{"compound": "(2×1)-reconstructed Si0.5Ge0.5(100) with each dimer atom capped by a single H", "system": "C atom (in C4H10AlO; bonded to 3 H and C; one of 2 alike) of the adsorbed product of the step Si-H* + AlMe2(OiPr) → Si-AlMe(OiPr)* + CH4, coverage 0.82 per nm²", "method": "HSE06 ΔSCF on r2SCAN+rVV10 geometries", "remark": "its lab check passed, but had no case like this; one random arrangement of the alloy; the product may have lower forms", "core-level C 1s binding energy (from the vacuum level of the adsorbate-free surface, calibrated to one measured line) [eV]": 289.27}
{"compound": "the aqueous conversion of [Al(C10H13N2O8)(H2O)] (octahedral, singlet, ligand bound by 2 amine N and 3 carboxyl O, protonated at carboxyl O) to [Al(C10H13N2O8)] (octahedral, singlet, ligand bound by 2 amine N and 4 carboxyl O, protonated at carboxyl O)", "system": "balanced by liquid water; ligand, in any protonation state: ethylenediaminetetraacetate", "method": "PBE0-D3(BJ)/SMD//B3LYP-D4 with no outer waters", "remark": "not checked against measurements", "standard Gibbs energy change at 25 °C [kJ/mol]": 3.7}
{"compound": "clean Mo(110)", "system": "band of the in-plane vibration of H bonded to three Mo (mixed with the up-and-down vibration of H bonded to three Mo; the lower in wavenumber of 2 such; one mode per cell) at the reacting site before the step Et* + H* → C2H6 (earlier: C2H6 dissociates at a bond to H), 1.1 nm² cell", "method": "rev-vdW-DF2", "remark": "not checked against measurements", "infrared intensity (per cell, field normal to the surface) [km/mol]": 0.5}
{"compound": "α-quartz SiO2", "space_group": "P3221", "system": "F on O's site next to S on O's site, in its lowest form at each charge", "method": "r2SCAN meta-GGA", "remark": "not checked against measurements", "lowest principal value of the elastic dipole (positive if it expands the crystal) (charge -1, Fermi level at the valence band top) [eV]": -3.4, "middle principal value of the elastic dipole (positive if it expands the crystal) (charge -1, Fermi level at the valence band top) [eV]": 5.0, "highest principal value of the elastic dipole (positive if it expands the crystal) (charge -1, Fermi level at the valence band top) [eV]": 12.1}
{"compound": "octafluorocyclobutane adsorbed on chlorinated monoclinic HfO2(-111), with 2.3 terminal Cl and 6.9 bridging Cl per nm²", "system": "coverage 0.76 per nm², intact", "method": "rev-vdW-DF2//r2SCAN+rVV10", "remark": "not checked against measurements", "adsorption energy (negative if bound) [eV]": -0.28}
{"compound": "intermediate in the aqueous cleavage of the Si-O bond of Si(CH2CH2CF3)(CH3)2-OSiH3 (a cluster model of a silylated oxide or low-k film) by HF2⁻", "system": "3 further explicit waters, etchant at 1 mol/L, associative path; at this point: adduct", "method": "ωB97M-V/SMD//B3LYP-D4", "Si-O Wiberg bond order (bond to the leaving group)": 0.41, "intrinsic atomic orbital charge on the central Si [e]": 1.54, "intrinsic atomic orbital charge on the leaving O [e]": -0.97, "Si-F Wiberg bond order (new bond)": 0.35}
{"compound": "amorphous indium-zinc oxide (5:1 In:Zn)", "system": "In atom (bonded to 5 O; 3.22 Å from the defect) at interstitial H (charge -1; as H on metal; nearest metals In at 1.9 Å, In at 2.0 Å, Zn at 2.7 Å, In at 3.2 Å and In at 3.4 Å)", "method": "HSE06 on r2SCAN geometries", "remark": "such values missed their lab check, which had only other elements; a learned potential made the glass; usually not the lowest form at this charge", "quadrupole coupling C_Q of ¹¹⁵In [MHz]": -318}
{"compound": "a-In–Ga–Zn–O with cation ratio In:Ga:Zn = 10:1:1", "system": "In atom (with a share of the trapped electrons; neighbours O at 2.14, 2.20, 2.22 and 2.35 Å; nearest metal In at 2.92 Å; 1.78 Å from the defect) at an O vacancy with one H 2.1 Å away (charge -1; as H on metal; the missing O was bonded to 3 In and 1 Zn; the metals nearest to the vacant site are In at 1.6 Å, In at 1.8 Å, Zn at 2.4 Å, In at 2.8 Å and In at 3.5 Å)", "method": "r2SCAN ΔSCF", "remark": "not checked against measurements; a learned potential made the glass; it may ionize in a larger cell; metals trap two of the electrons, and in HSE06 such forms are almost never as stable as charge +1; without the cell's charged background, about 0.2 eV higher per unit of positive charge", "core-level In 3d binding-energy shift (relative to its element's mean in the defect-free film) [eV]": -0.25}
{"compound": "rutile GeO2", "space_group": "P42/mnm", "system": "N on O's site next to N on O's site, charge +2, C1 symmetry", "method": "HSE06 at r2SCAN's lattice", "bond length N-N (at the defect) [Å]": 1.218}
{"compound": "elemental silicon", "system": "substitutional B adjacent to substitutional Te, net spin 0 μB at charge +1 and 1 μB at charge 0", "method": "HISS", "remark": "depends on the cell's size; from an extrapolated curve; such barriers missed their lab check, and real ones can be far lower", "classical capture barrier from the configuration-coordinate curves (electron capture at charge +1) [eV]": 0.06}
{"compound": "gas-phase addition of SiH2Cl2 to copper mono(acetylacetonate) producing CuH(SiHCl2)(acac)", "system": "acac: acetylacetonate", "method": "transition-state theory with Eckart tunneling on PBE0-D3(BJ)//ωB97X-D3(BJ)", "remark": "the same calculation in ωB97M-V missed its lab check on rates; a lower saddle may exist; needs a change of spin, so may be far slower; may be far slower at low pressure; a path in another spin may be far faster", "log10 of the rate constant in cm³ molecule⁻¹ s⁻¹ (100 °C, triplet path, high-pressure limit)": -40.3, "log10 of the rate constant in cm³ molecule⁻¹ s⁻¹ (200 °C, triplet path, high-pressure limit)": -34.9, "log10 of the rate constant in cm³ molecule⁻¹ s⁻¹ (300 °C, triplet path, high-pressure limit)": -31.4, "log10 of the rate constant in cm³ molecule⁻¹ s⁻¹ (400 °C, triplet path, high-pressure limit)": -28.9}
{"compound": "reaction Cu(vtms)* → Cu* + vtms* on Cu(111)", "system": "vtms: vinyltrimethylsilane, SiC5H12", "method": "rev-vdW-DF2", "remark": "this method puts whole depositions too far uphill", "reaction energy (each species adsorbed separately) [eV]": 0.73}
{"compound": "N-on-O substitutional defect near the amorphous SiO2/amorphous InGaZnO4 heterointerface", "system": "0.8 Å into the amorphous InGaZnO4 from interface 1, at a site bonded to 1 Ga + 1 In + 1 Si", "method": "HSE06 hybrid DFT", "remark": "one site in one model; this method missed its lab check", "isotropic O-17 hyperfine coupling of the atom with the most spin (charge state +3) [MHz]": -36.1}
{"compound": "otherwise clean AlAs(110) surface", "system": "reaction C2H5* + H* → C2H6(g) (recombinative desorption) at two top atoms that face each other across a trough (Al-C2H5 and As-H), 1.36 nm² cell", "method": "transition-state theory on HSE06-D3(BJ)//r2SCAN+rVV10", "remark": "r2SCAN+rVV10 missed its lab check on barriers", "log10 of the rate constant of crossing the barrier in s⁻¹ (400 °C)": 5.5, "log10 of the rate constant of crossing the barrier in s⁻¹ (550 °C)": 6.8, "log10 of the rate constant of crossing the barrier in s⁻¹ (700 °C)": 7.7}
{"compound": "beta-Ga2O3", "space_group": "C2/m", "system": "interstitial C, charge +4, no free-carrier scattering, 1e20 defects/cm³, 300 K, relaxation-time approximation", "method": "HSE06 (partly with r2SCAN force constants) + T-matrix and Boltzmann transport", "remark": "the same calculation in r2SCAN missed its lab check on dopants that give free carriers; the defect's scattering is probably a little low; rough, as a distortion around the defect is nearly unstable", "phonon frequency (below which 50% of the heat is carried) [THz]": 2.2, "phonon mean free path (below which 50% of the heat is carried) [nm]": 26}
{"compound": "Ti on the Al site at the 180° domain boundary on the (10-10) plane in wurtzite AlN", "system": "the zigzag inversion boundary IDB*, charge +1, one defect per 185 Å² of wall", "method": "r2SCAN+rVV10", "remark": "not checked against measurements; uncorrected for its images' field, which can attract the wall", "binding energy to the wall (positive if they attract) [eV]": 0.061, "size of its energy difference between the two domains [eV]": 0.000}
{"compound": "amorphous indium-zinc oxide (1:2 In:Zn)", "system": "Zn atom (bonded to 4 O; 2.29 Å from the defect) at an O vacancy with two H 4.1 and 4.2 Å away (charge 0; as two H on metals; the missing O was bonded to 4 In; the metals nearest to the vacant site are In at 2.3 Å, In at 2.6 Å, In at 2.6 Å, In at 2.8 Å and Zn at 3.0 Å)", "method": "r2SCAN meta-GGA", "remark": "such values missed their lab check; a learned potential made the glass; the sign means little, as η is near 1", "quadrupole coupling C_Q of ⁶⁷Zn [MHz]": -24.1, "field-gradient asymmetry η": 0.99}
{"compound": "bare Ge(100), with buckled dimers (p(2×2))", "system": "band of the symmetric C-H stretch of CH3 bonded to C (4 modes per cell) at the reacting site after the step Hf(NEtMe)4 → Hf(NEtMe)3* + NEtMe*, 1.3 nm² cell", "method": "DFT (PBEsol)", "remark": "another conformer than in r2SCAN+rVV10; the product may have lower forms", "harmonic wavenumber (intensity-weighted mean) [cm-1]": 2930}
{"compound": "gallium mononitride", "system": "substitutional Be impurity at the Ga site adjacent to a substitutional Mn impurity at the Ga site, in its lowest form at each charge", "method": "HSE06 hybrid DFT", "remark": "its two charges lie on unlike sites or axes; not checked against measurements", "transition level above valence band (0/-1) [eV]": 1.35, "pressure coefficient of the transition level's height above the valence band (0/-1) [meV/GPa]": 12, "pressure coefficient of the transition level's depth below the conduction band (0/-1) [meV/GPa]": 26}
{"compound": "otherwise clean InN(10-10) surface", "system": "reaction NH3(g) + CH3* → NH2* + CH4(g) (exchange with a surface group; the molecule's H atom bonds to the surface group's C atom, and the rest of the molecule stays on the surface) at a surface In atom, a neighbouring N bears H, 1.61 nm² cell", "method": "rev-vdW-DF2//r2SCAN+rVV10", "remark": "not checked against measurements; the barrier may be largely the molecule's release from another site", "activation barrier (from the adsorbed state) [eV]": 1.48, "transition-state energy (relative to the separated reactants) [eV]": 0.11, "reverse barrier (from an intermediate) [eV]": 1.16}
{"compound": "the reaction CH2CO* → CH2* + CO* on Si-terminated MnP-type RhSi(011) (axes b < a < c) precovered with 15.2 Si per nm²", "system": "1.58 nm² cell", "method": "r2SCAN+rVV10//rev-vdW-DF2", "remark": "the same calculation in rev-vdW-DF2 missed its lab check on clean surfaces' barriers; an adsorbed state may be short-lived; the surface itself rearranges", "reverse activation barrier from the separately adsorbed products [eV]": 1.70}
{"compound": "single C atom on free-standing 1H-WSe2 (monolayer), two Se vacancies, one per face, at the shortest possible distance", "method": "HSE06-D3(BJ) on r2SCAN+rVV10 geometries", "remark": "r2SCAN+rVV10 missed the one such barrier measured; bonds of the sheet break open; only between two bound sites, not for getting free; partly strain, at r2SCAN+rVV10's lattice constant", "barrier to pass through the sheet from where it lands [eV]": 0.28}
{"compound": "(0001)-oriented α-Al2O3 with a hydroxylated surface (15.3 bridging OH sites/nm²)", "system": "band of the bend of CH bonded to two C (mixed with the C-C stretch of CH bonded to two C; the 4th highest in wavenumber of 9 such; one mode per cell) at the reacting site after the step O-H* + SiPh(OMe)3 → O-SiPh(OMe)2* + MeOH, 1.4 nm² cell", "method": "DFT (PBEsol)", "remark": "not checked against measurements; the product may have lower forms; rough, from few k-points", "infrared intensity (per cell, summed over both in-plane directions) [km/mol]": 1.6}
{"compound": "P-4m2 GaAlAs2 with 3.4×10²⁰ S atoms/cm³ occupying 1.56% of the As positions", "system": "ordered alloy, periodic array of neutral dopants, at the undoped r2SCAN lattice, no spin-orbit coupling", "method": "LAK on r2SCAN geometries", "remark": "the same calculation in HSE06 missed its lab check; the sampled k-points may miss some valleys", "rise of the absorption edge (undoped host with as many electrons in jellium) [eV]": 0.182, "optical effective mass (undoped host with as many electrons in jellium) [m_e]": 0.311, "unscreened plasma energy (undoped host with as many electrons in jellium) [eV]": 1.23}
{"compound": "a-In–Ga–Zn–O with cation ratio In:Ga:Zn = 4:1:1", "system": "Ga atom (bonded to 4 O; to 5 O without the defect; 2.49 Å from the defect) at interstitial H (charge -1; as a hydroxyl; nearest metals Ga at 2.5 Å, Ga at 2.5 Å, In at 2.6 Å, In at 2.7 Å and In at 2.8 Å)", "method": "r2SCAN meta-GGA", "remark": "such values missed their lab check; a learned potential made the glass; the structure isn't a minimum in HSE06; metals trap two of the electrons, and in HSE06 such forms are almost never as stable as charge +1", "quadrupole coupling C_Q of ⁷¹Ga [MHz]": -23.9, "field-gradient asymmetry η": 0.71}
{"compound": "a-In–Ga–Zn–O with cation ratio In:Ga:Zn = 1:3:6", "system": "O atom (bonded to 1 Ga and 2 Zn; 1.66 Å from the defect) at interstitial H (charge -1; as a hydroxyl; nearest metals Zn at 2.3 Å, Zn at 2.3 Å, Zn at 2.6 Å, Zn at 2.7 Å and In at 2.8 Å)", "method": "r2SCAN meta-GGA", "remark": "not checked against measurements; a learned potential made the glass; metals trap two of the electrons, and in HSE06 such forms are almost never as stable as charge +1; without the cell's charged background, about 0.2 eV higher per unit of positive charge; with the core hole its sign may differ", "initial-state O 1s binding-energy shift (relative to its element's mean in the defect-free film) [eV]": 0.02, "initial-state O 1s binding-energy shift (relative to the same atom without the defect) [eV]": 0.36}
{"compound": "monoclinic zirconium oxide", "system": "substitutional F impurity at the O site adjacent to a substitutional Ga impurity at the Zr site, charge +1, spin 1/2, on the O site with 3 Zr at a mean 2.09 Å, about C1 symmetry, nucleus: Zr with 7 O at 2.03 to 2.30 Å, 2.3 Å from the atom with the most spin", "method": "DD-PBE0 on HSE06 geometries", "remark": "a lower, rearranged state exists; the isotropic part lacks core polarization", "axial ⁹¹Zr hyperfine coupling b (A∥ = a + 2b) [MHz]": 0.48}
{"compound": "ionization equilibrium [B(C2H3O2)(OH)2] + H2O ⇌ H⁺ + [B(C2H3O2)(OH)3]⁻ in water", "system": "ligand, in any protonation state: acetate", "method": "LC-ωPBE-D3(BJ)/SMD//B3LYP-D4 with no outer waters and a literature proton hydration energy", "remark": "the same calculation in ωB97M-V/SMD missed its lab check; the method's mean absolute error on like measurements is 4.1 log units", "pKa at 25 °C": 6.4}
{"compound": "formation of Mo(CH2CHCHCH2)2(C2H5)I from Mo(CH2CHCHCH2)2 and CH3CH2I by gas-phase oxidative addition", "method": "ωB97X-D3(BJ)", "remark": "the path may end in a higher isomer of the product", "reaction entropy at 298 K and 1 bar [J/(mol K)]": -222.0, "zero-point contribution to the reaction enthalpy [kJ/mol]": 17.6}
{"compound": "clean Ta(110)", "system": "ordered monolayer of the amine C8H19N (R-NH2 → RNH2*, R = octyl), 5.21 molecules per nm², 2 per cell", "method": "BEEF-vdW on rev-vdW-DF2 geometries", "remark": "not checked against measurements", "reaction energy per molecule (from the uncoated surface and the gas, negative if favourable) [eV]": -1.11, "work function of the uncoated surface [eV]": 5.01}
{"compound": "InGaZnO4:La (R3m, 11.1% substitution on the Ga site, [La] = 1.4×10²¹ cm⁻³)", "system": "crystal with Ga and Zn in separate layers, periodic array of neutral dopants, at the undoped r2SCAN lattice, no spin-orbit coupling", "method": "r2SCAN meta-GGA", "remark": "not checked against measurements", "dopant scattering potential for electrons (rms matrix element times cell volume, between states 0.73 Å⁻¹ apart and 1.51 eV from the band edge) [eV Å³]": 55}
{"compound": "regular near-interface Si-N bond for nitrided SiO2 on polar-face 4H-SiC", "system": "0.3 Å into the amorphous SiO2 from interface 1, the Si face, (0001), of 4H-SiC against nitrided SiO2, total charge 0, reaction: Si-N + HF → Si-F + H-N", "method": "r2SCAN+rVV10 + transition-state theory with a kT/h prefactor", "remark": "one path at one site in one model; an end point may not be fully relaxed; more than one step, with one saddle converged; not checked against measurements", "log10 of the zero-point-corrected reverse rate per second (at 125 °C)": 2.7, "log10 of the zero-point-corrected reverse rate per second (at 400 °C)": 7.1}